DFT results

Compound & Space group & Case & Theory & Remark & Result \\
\hline
zinc-blende tantalum nitride & - & - & PBEsol & - & density of states within about 0.2 eV of the Fermi energy 0.647 states/eV per atom; avg. Fermi velocity vF 4.094 10⁵ m/s; orientationally averaged unscreened plasma frequency 5.050 eV; (ρλ)_avg over directions 8.799 10⁻¹⁶ Ω m²; E − E(WC-type) 546.5 meV/atom \\
PdMg & P4/mmm & - & LDA & - & density of states within about 0.2 eV of the Fermi energy 0.283 states/eV per atom; avg. Fermi velocity vF 9.342 10⁵ m/s \\
WMoGe₂Si₂ & P4mm, no. 99 & - & PBEsol & - & density of states within about 0.2 eV of the Fermi energy 0.148 states/eV per atom; Hill shear modulus 169.4 GPa; Hill-averaged Young's modulus 398.3 GPa; elastic stiffness constant C11 386.2 GPa; elastic stiffness constant C12 120.0 GPa; elastic stiffness constant C13 96.66 GPa \\
beryllium (Be) & P6₃/mmc, no. 194 & -1.2% uniaxial strain along [0001] & PBEsol & - & density of states within about 0.2 eV of the Fermi energy 0.062 states/eV per atom; orientationally averaged unscreened plasma frequency 5.846 eV; in-plane Drude plasma frequency 6.255 eV; Drude plasma energy ħω_p along the c axis 4.927 eV; (ρλ)_avg over directions 18.23 10⁻¹⁶ Ω m²; in-plane ρλ product 16.35 10⁻¹⁶ Ω m² \\
Hg₂S & Pn3̄m, no. 224 & - & PW91 & doubtful & density of states within about 0.2 eV of the Fermi energy 0.708 states/eV per atom \\
L12 Pt₃In & - & -1% biaxial strain in the (001) plane & PBE & - & density of states within about 0.2 eV of the Fermi energy 0.726 states/eV per atom; avg. Fermi velocity vF 4.015 10⁵ m/s \\
TaSiC₂ & R3m, no. 160 & - & PBE & - & density of states within about 0.2 eV of the Fermi energy 0.382 states/eV per atom; avg. Fermi velocity vF 3.727 10⁵ m/s; orientationally averaged unscreened plasma frequency 3.808 eV; in-plane Drude plasma frequency 3.775 eV; Drude plasma energy ħω_p along the c axis 3.873 eV; (ρλ)_avg over directions 15.21 10⁻¹⁶ Ω m² \\
copper dialuminide (CuAl₂) & Cmcm, no. 63 & on the lattice of TiAl2 & PBEsol & - & density of states within about 0.2 eV of the Fermi energy 0.410 states/eV per atom \\